formula & space group & case & theory & remark & result & measured \\
\hline
ordered PtS0.75Se1.25 & P3m1 & - & PBE+D3(BJ) & - & lattice constant a 3.700 Å; lattice constant c 18.95 Å & - \\
La3ScGe3 & P-6m2 & (11-20) surface, 11.7 Å film & PW91 & - & density of states within about 0.2 eV of the Fermi level 0.657 states/eV per atom & - \\
AlAs & - & (110)-oriented surface, 18.1 Å slab & PBE+D3 & - & ionization potential 5.23 eV & AlAs (F-43m): ionisation energy = 6 eV \\
willemite-II Si3N4 & - & neutral V_N, 28-site supercell & RPBE & - & net spin moment of the cell 1 μB; largest spin moment on one atom 0.197 μB & - \\
Ga4AsPSb2 & Pm & - & GGA-PBE & - & energy of formation -0.23 eV per atom & - \\
SnPbO2 & P4mm & - & DFT-LDA & - & mean electron mass 0.23 electron masses & - \\
Cu3AgIn4S8 & C2 & - & SevenNet-0+D3(BJ) (machine-learned potential) & - & transverse speed of sound in a polycrystal 1.704 km/s; elastic Debye temperature 205.9 K & - \\
Hf2Ge & I4/mcm & - & DFT-LDA & - & density of states within about 0.4 eV of the Fermi level 0.418 states/eV per atom & - \\
α-BeCl2 & Ibam & neutral Be interstitial, 30-atom cell, Be-rich & MACE-MPA-0 (machine-learned potential) & doubtful: it includes the strain energy of another functional's geometry & defect formation energy 3.31 eV & - \\
TaWO4 & P-42_1m & (100)-oriented surface, 7.5 Å slab & r²SCAN & doubtful: it includes the strain energy of another functional's geometry & surface energy 1.41 J/m² & - \\
GaTi2As3 & P-6m2 & Ge_As (next to 3 Ga and 3 Ti), 1-in-12 replacement & r²SCAN & - & density of states within about 0.4 eV of the Fermi level 0.536 states/eV per atom & - \\
MoCr & Pm-3m & - & GGA-PBE & doubtful & volume 13.7 Å³ per atom & - \\